First-principles data

## Ga₂O₃ in the amorphous state, Ga atom (bonded to 4 O; 3.53 Å from the defect) (the higher in coupling of 2 such) at an O vacancy (charge +2; the missing O was bonded to 4 Ga; nearest metals Ga at 2.1 Å, Ga at 2.1 Å, Ga at 2.3 Å, Ga at 2.4 Å and Ga at 3.1 Å)
r2SCAN results
remark: such values missed their lab check; a learned potential made the glass
C_Q (e²qQ/h) of ⁷¹Ga: 16.5 MHz
quadrupolar asymmetry: 0.64

## amorphous In-Ga-O with In:Ga = 1:2, Ga atom (bonded to 6 O; to 4 O without the defect; 3.02 Å from the defect) at an O vacancy holding two H (charge +2; as one H on metal and a hydroxyl; the missing O was bonded to 2 In and 1 Ga; nearest metals Ga at 1.9 Å, In at 2.3 Å, In at 2.4 Å, In at 3.4 Å and Ga at 3.5 Å)
LAK on r2SCAN geometries results
remark: such values missed their lab check; a learned potential made the glass; includes a lasting rearrangement of the glass; the sign means little, as η is near 1
C_Q (e²qQ/h) of ⁷¹Ga: -11.0 MHz